* SbSeI (space group P6_3mc, No. 186): LDA average electron effective mass 0.87 m₀
* SrCdH2O2F2 (space group Pm): GGA-PBEsol average electron effective mass 0.46 m₀
* MgAsSe3 (space group R-3, No. 148): rVV10 average electron effective mass 0.59 m₀
* HgCs2GeSe4 (space group I-42m, No. 121): r²SCAN (remark: doubtful) average electron effective mass 0.53 m₀
* RhYLiP (space group F-43m, No. 216): TM average electron effective mass 0.36 m₀
* MnSbO2I (space group P2_1/m, No. 11): mTASK (remark: not the ground state; doubtful) average electron effective mass 0.95 m₀
* CaSrSe6 (space group P-4, No. 81): r²SCAN average electron effective mass 0.60 m₀
* HgMgS2 (space group I-42d, No. 122): MS2 average electron effective mass 0.21 m₀
* ZrTlCsBr6 (space group R3, No. 146): rVV10 average electron effective mass 1.71 m₀
* Nb2Ca3O8 (space group C2/m, No. 12): N12 average electron effective mass 0.76 m₀
* HfTiN2Br2 (space group P2/m): LDA average electron effective mass 1.30 m₀
* Ag2BeGeS4 (space group I-4, No. 82): TASK (remark: doubtful) average electron effective mass 0.61 m₀
* AlBiSe3 (space group R3m, No. 160): r2SCAN+D3(BJ) average electron effective mass 0.31 m₀
* CdZnMg4Se6 (space group P1, No. 1): PBEsol+D3 average electron effective mass 0.15 m₀
* Ga2AlP2As (space group I-4m2): GGA-PBEsol (remark: doubtful) average electron effective mass 0.36 m₀
* Ca2CN2I2 (space group C2/m, No. 12): GGA-PBEsol average electron effective mass 0.75 m₀
* Pd2CaBaO6 (space group Amm2, No. 38): GGA-PBEsol (remark: doubtful) average electron effective mass 1.32 m₀
* TiTlAu2AgS4 (space group P-42m, No. 111): GGA-PBEsol average electron effective mass 0.86 m₀
* In2VAsO8 (space group Amm2): GGA-PBEsol average electron effective mass 0.41 m₀
* GeBiSe3 (space group R-3): HSE06+D3(BJ) average electron effective mass 0.13 m₀
* GaCd2CuTe4 (space group I-4, No. 82): r²SCAN average electron effective mass 0.07 m₀
* CaNaAsO4 (space group I-4, No. 82): PBEsol+U average electron effective mass 0.52 m₀
* Al6PAs5 (space group C222, No. 21): GGA-PBEsol average electron effective mass 0.30 m₀
* Nb2Pb2O7 (space group Cmc2_1, No. 36): GGA-PBEsol average electron effective mass 1.16 m₀